Calculated properties

r2SCAN+rVV10 predicts that a Ta atom (in Cl4Ta; bonded to 4 Cl, and to N of the surface) of the adsorbed product of the step N-H* + TaCl5 → N-TaCl4* + HCl on NH$_{2}$- and NH-covered beta-phase Si$_{3}$N$_{4}$(0001) (6.0 and 6.0 per nm², respectively) (areal coverage of 0.67 per square nanometer) (remark: the product may have lower forms) has a d$_{min}$(Ta–Cl) of 2.35 angstrom, a maximum bond distance r$_{max}$(Ta–Cl) of 2.39 angstrom, a tantalum–nitrogen bond distance to the surface of 1.79 angstrom and a height z (z = 0 at the top heavy atom of the adsorbate-free surface) of 1.8 angstrom.